DFT results

interstitial N at the coincidence interface of Al3Sc(111) with O-terminated α-quartz SiO2(0001), most stable site, one solute atom per 0.87 nm², matched at 3:4 surface cells, rotated by 30°, SiO2 strained by 1.7% and 1.7% by DFT (r2SCAN) (remark: an idealized interface, with no sites tried inside the SiO2; the partner has distorted; a lower structure may exist) => solute-to-nearest-Al distance for the N solute 1.92 Å, solute-to-nearest-Sc distance for the N solute 2.04 Å, Voronoi volume V_V of solute N 13.5 Å3
interstitial N at the Σ7 (321)[-111] symmetric tilt grain boundary in CsCl-type RuAl, most stable site, one solute atom per 1.00 nm² by DFT (r2SCAN) => solute-to-nearest-Al distance for the N solute 1.98 Å, solute-to-nearest-Ru distance for the N solute 2.01 Å, atoms-in-molecules (AIM) charge of the N solute atom -1.60 e, Voronoi volume V_V of solute N 8.2 Å3
interstitial N at the Σ9 (221)[1-10] symmetric tilt grain boundary in CsCl-type NiAl, most stable site, one solute atom per 0.74 nm² by DFT (r2SCAN) => solute-to-nearest-Al distance for the N solute 1.93 Å, solute-to-nearest-Ni distance for the N solute 1.94 Å, atoms-in-molecules (AIM) charge of the N solute atom -2.48 e, Voronoi volume V_V of solute N 8.4 Å3
interstitial N at the (112)[1-10] symmetric tilt grain boundary in θ-CuAl2, most stable site, one solute atom per 0.83 nm² by DFT (r2SCAN) => solute-to-nearest-Al distance for the N solute 1.84 Å, atoms-in-molecules (AIM) charge of the N solute atom -2.56 e, Voronoi volume V_V of solute N 10.5 Å3